Calculated properties

rev-vdW-DF2 predicts that the ordered In0.5Al0.5P0.5As0.5 (11-20) surface [P3m1] (slab thickness = 10.3 Å) has an E_vac − E_CBM of 4.16 eV.
DFT (PBEsol) gives the (110) surface of beta-HgS [F-43m] (12.5 Å film) an E_vac − E_CBM of 5.10 eV.
r2SCAN+rVV10+SOC predicts that the hexagonal Na3Bi (0001) surface [P63/mmc] (slab thickness = 5.6 Å) (remark: doubtful: it includes the strain energy of another functional's geometry) has a surface formation energy of 0.40 J m-2.
PET-OMat-S (machine-learned potential) gives the (100) surface of Pt-Pd-Sn compound PtPdSn8 [C222] (slab thickness = 6.5 Å) a surface formation energy of 0.39 J m-2.
DFT (PBEsol) predicts that the baddeleyite-type TiO2 (010) surface (slab thickness = 4.9 Å) has a surface formation energy of 1.79 J m-2. Measurements on TiO2 (rutile, P42/mnm) find a mean surface energy of 2.2 J/m² (anhydrous surface).
DFT (PBE) predicts that the (11-20) surface of InGaSb2 [P3m1] (6.8 Å film) has an E_vac − E_CBM of 4.33 eV.
revPBE predicts that a Cl substitutional on O in calcite LuBO3 [R-3c] (dopant: Cl, 5.56%) (remark: doubtful: the cell's symmetry or starting geometry may have kept it from a lower structure) has a maximum local spin moment of 0.326 μB.
RPBE predicts that the (11-20) surface of wurtzite GaAs [P63mc] (10.2 Å film) has an E_vac − E_CBM of 3.54 eV. When GaAs (F-43m) is measured, the electron affinity is 4.07 eV (p-type).
PET-OMat-S (machine-learned potential) gives TiCo7Al6 [P4/mmm] a C44 of 123.3 GPa and a ν_VRH of 0.287.
DFT (PBEsol) predicts that ordered Sc0.6In0.4N [C2/m] has a V/N of 11.7 Å³/atom.
r2SCAN meta-GGA predicts that ordered PdGe0.5Si0.5 [Pmc21] has an electronic density of states near the Fermi level (within about 0.4 eV) of 0.270 states/eV per atom.
RPBE predicts that a Bi substitutional on Te (site 1 of 3) in a sheet of ordered Sb2S1.5Te1.5 (1 in every 6 substituted) (remark: doubtful) has a WF of 5.48 eV.
rSCAN predicts that ordered In0.5Ga0.5P0.5Sb0.5 [P3m1] has an electronic density of states near the Fermi level (within about 0.4 eV) of 0.145 states/eV per atom.
DFT (PBEsol) gives SiC3 [P-4m2] a V/N of 8.0 Å³/atom.
r2SCAN meta-GGA predicts that Sn5Ge3Si2 [R3m] has an electronic density of states near the Fermi level (within about 0.4 eV) of 0.090 states/eV per atom.
r2SCAN meta-GGA gives a Cu substitutional on Mg in ordered Mg0.25Zn0.75O [P3m1] (1 in every 4 substituted) a cell length a of 3.252 angstrom, a unit-cell parameter c of 10.35 angstrom, a mean dopant-site bond length (CN = 4) of 1.980 angstrom and a relative change in volume per atom of -0.086 %.
r2SCAN meta-GGA predicts that a sheet of β-ZrNCl (3 layers thick) has an E_vac − E_VBM of 6.84 eV.
MS2 predicts that the (11-20) surface of GaInAsSb [P3m1] (6.6 Å film) has an E_vac − E_VBM of 5.18 eV.
DFT-LDA gives the (110) surface of lanthanum nickel silicide (LaNiSi) [I41md] (slab thickness = 4.4 Å) a WF of 3.20 eV.
DFT (PBEsol) gives the (100) surface of yttrium copper arsenide (YCuAs2) [P4/nmm] (slab thickness = 7.7 Å) a ⟨dNN⟩ of 2.533 angstrom, a distance between the top and bottom atomic planes of the slab of 6.412 angstrom and a minimum atomic pair distance r_min of 2.321 angstrom.
r2SCAN meta-GGA predicts that a Na substitutional on Hf (site 1 of 2) in hafnium niobium titanium silicide (Hf2NbTi5Si8) [Pmm2] (1 in every 4 substituted) has a substitution energy of 2.20 eV.
rev-vdW-DF2 gives ordered W0.75Mo0.25S0.25Se1.75 [P3m1] a computed max. energy gap near EF of 0.831 eV and a computed E_gap (HOMO-LUMO) of 0.831 eV.
DFT (PBE) predicts that HgZn5S3Se3 [P3m1] has a computed max. energy gap near EF of 0.736 eV and a computed E_gap (HOMO-LUMO) of 0.736 eV.
r2SCAN meta-GGA gives the chalcopyrite AgGaS2 (110) surface [I-42d] (slab thickness = 6.1 Å) an E_vac − E_CBM of 3.81 eV.